DFT results

We ran r2SCAN-L on MoW<sub>2</sub>SiC<sub>4</sub> in P3m1, No. 156 and found that its density of states N(E) averaged over approximately E<sub>F</sub> ± 0.2 eV is 0.500 states/eV per atom.